Simulation summary

AlTe [R-3m] by evGW0@r2SCAN => calculated band gap Eg 1.8 eV
NiB4 [R-3m] by TM => near-Fermi-level density of states (DOS, window half-width ≈ 0.2 eV) 0.162 states/eV per atom
CuAlGaS3Br [Cm] by DFT (r2SCAN) => volume per atom 22 Å^3/atom
WZn2CdAs4 [I-42m, No. 121], keeping the MgZn2WAs4 lattice by MACE-MPA-0 (machine-learned potential) (remark: without LO-TO splitting) => top zone-centre optical mode 248 cm^-1
TiRuCN [I-4m2] by HSE03 => calculated band gap Eg 0.0 eV
Zn4HgTe5 [I-4m2, No. 119], strained +2.4% in shear between [100] and [001] by hybrid DFT (HSE06) => lowest ω_opt(Γ) (< 0 if imaginary) 27.78 cm^-1
NiFeMn2 [Pmm2, No. 25] by WC => near-Fermi-level density of states (DOS, window half-width ≈ 0.4 eV) 1.271 states/eV per atom
SnZnCu2S3Se [P1, No. 1], uniaxially strained by +2% along [010] by PBEsol+D3 (remark: doubtful: the gap is so narrow that the bands may be crossed or inverted) => calculated band gap Eg 0.0 eV
RuV [Cmmm, No. 65] by DFT (r2SCAN) => formation energy per atom -0.3 eV/atom
Ir3Nb [Pm-3m, No. 221], biaxially strained by +1.5% in the (001) plane by hybrid DFT (HSE06) => near-Fermi-level density of states (DOS, window half-width ≈ 0.2 eV) 0.245 states/eV per atom, mean Fermi speed 7.998 10⁵ m/s, energy difference ΔE with respect to the unstrained lattice 13.07 meV per atom, average in-plane normal stress (+ tensile, − compressive) 9.246 GPa
AlSc3O [Pmmm, No. 47] by DFT-PBEsol => near-Fermi-level density of states (DOS, window half-width ≈ 0.2 eV) 0.593 states/eV per atom, shear modulus (VRH average) 51.85 GPa, Hill Young's modulus EH 132.1 GPa, direction-averaged ωp 3.438 eV, ρ0λ averaged over transport directions 15.68 10⁻¹⁶ Ω m², νH 0.274
TaRuBi [F-43m] by TASK => reciprocal of the direction-averaged inverse hole effective mass 0.546 m₀